DFT results

Within TPSS, α-NbPd₃ is found to have a density of states N(E) averaged over approximately E_F ± 0.2 eV of 0.473 states/eV per atom and a mean magnitude of the group velocity on the Fermi surface of 4.539 10⁵ m/s.
Within MACE-MPA-0 (machine-learned potential), In₄GeS₃ [I4/mmm, no. 139] is found to have a formation enthalpy of -0.32 eV atom⁻¹.